Calculated properties

crystal; case; method; remark; solute binding energy relative to an interstitial site in bulk Ru, negative if bound [eV]
O in hcp Ru at the symmetric tilt grain boundary with boundary plane (20-21) and rotation axis [1-210]; solute in its most stable interstitial site, area per solute 0.72 nm²; r²SCAN; this method missed its lab check; -1.19